Computed values

BaSr3O4 (space group Pm-3m); r2SCAN+rVV10; K0: 91 GPa
Tl2HgCdInTa3O14 (space group C2/m); r2SCAN+rVV10; D_calc: 9.39 g/cm^3; energy relative to competing phases: 20 meV atom⁻¹; cohesive energy Ec: 5.47 eV per atom